Calculated properties

orthorhombic Cu2Ge3Sr3 [Cmcm], (010) slab, 11.4 Å thick film | r²SCAN+rVV10 | vacuum work function: 3.17 eV
Ti3Mo5 [C2/m], (010) surface, 9.0 Å film | r2SCAN | vacuum work function: 4.58 eV
tetragonal V4W3 [I4/mmm], (101) slab, 9.1 Å thick film | r²SCAN+SOC | vacuum work function: 3.99 eV
MnPd8V2, (100) film, around 13 Å in thickness, indices relative to the ordered structure's axes | HSE12s (remark: doubtful) | vacuum work function: 4.00 eV
F3Ir2O2, (001) film, around 11 Å in thickness, indices relative to the ordered structure's axes | PBEsol | vacuum work function: 6.26 eV
tetragonal AsBaPt2 [I-42d], (110) slab, 5.5 Å thick film | PBEsol | vacuum work function: 3.94 eV
tetragonal Ca5Mg4Y [P4/mmm], (101) slab, 15.2 Å thick film | optB88-vdW | vacuum work function: 2.13 eV
La2RhAl4Ge2 [I4/mmm], (100) surface, 8.5 Å film | PBEsol | vacuum work function: 3.65 eV
tetragonal Hf3Mn2Pd [P4/mmm], (110) slab, 6.7 Å thick film | r2SCAN | vacuum work function: 4.12 eV
tetragonal ordered Ba0.5Sr0.5 [I41/amd], (001) slab, 9.6 Å thick film | r2SCAN | vacuum work function: 2.43 eV
InBi [P4/nmm], (100) surface, 12.2 Å film | PBEsol | vacuum work function: 4.10 eV
tetragonal B2CRh2Y [I4/mmm], (100) slab, 3.7 Å thick film | LDA | vacuum work function: 4.46 eV
scheelite-type KO4Ru, (001) slab, 12.6 Å thick film | r2SCAN | vacuum work function: 5.28 eV
monoclinic BaCa8Sr4 [C2/m], (110) slab, 15.5 Å thick film | HSE06 | vacuum work function: 2.67 eV
monoclinic AuCu2NiSn2 [C2/m], (100) slab, 19.5 Å thick film | vdW-DF2 | vacuum work function: 4.72 eV
orthorhombic IrV5 [Cmmm], (100) slab, 8.5 Å thick film | SG4 | vacuum work function: 4.78 eV
Hf2S4Te2V, neutral vanadium on the Te site in a sheet, periodic cell with 27 atoms | r2SCAN (remark: doubtful) | vacuum work function: 5.11 eV
orthorhombic Ca2CuNiSn4 [Amm2], (010) slab, 4.4 Å thick film | BEEF-vdW | vacuum work function: 3.68 eV
Pt3Pd2, (110) film, about 8 Å thick ({100} on the underlying cubic axes), with Au for the outermost Pd | HSE06 | vacuum work function: 5.54 eV
trigonal Cu2NiZn3 [P-3m1], (10-10) slab, 7.1 Å thick film | r²SCAN+rVV10 | vacuum work function: 4.67 eV
BaAuNiSn2 [P4/nmm], (100) surface, 9.4 Å film | SCAN+rVV10 | vacuum work function: 3.74 eV
tetragonal CuGaHf4 [P4/mcc], (101) slab, 6.1 Å thick film | HSE06 | vacuum work function: 3.69 eV
rhombohedral BaNi3 [R-3m], (11-20) slab, 4.1 Å thick film | r²SCAN+rVV10 | vacuum work function: 3.39 eV
Co2CuAl3 [P4/mmm], (110) surface, 4.0 Å film | HSE06 (remark: doubtful) | vacuum work function: 4.63 eV